Simulation summary

Compound  Symmetry  Functional  Result
Zn$_{2}$IrY$_{8}$  #12  DFT-r2SCAN  Curie Weiss temperature 12 K
Ag$_{2}$PtLa$_{3}$  #65  DFT-r2SCAN  density 8.65 g/cm³